First-principles data

1. amorphous-phase InGaZnO4, In atom (with a share of the trapped electrons; neighbours O at 2.13, 2.19, 2.20 and 2.51 Å; nearest metal Zn at 2.75 Å; 3.85 Å from the defect) at an O vacancy holding one H (charge -1; as H on metal; the missing O was bonded to 1 Ga and 2 Zn; nearest metals Ga at 1.7 Å, Zn at 1.9 Å, Zn at 2.1 Å, Ga at 3.2 Å and Ga at 3.6 Å): HSE06 on r2SCAN geometries (remark: such values missed their lab check, which had only other elements; a learned potential made the glass; it may ionize in a larger cell; metals trap two of the electrons, and in HSE06 such forms are almost never as stable as charge +1) ¹¹⁵In quadrupole coupling C_Q (eQV_zz/h) -307 MHz, asymmetry parameter of the nuclear quadrupole interaction 0.41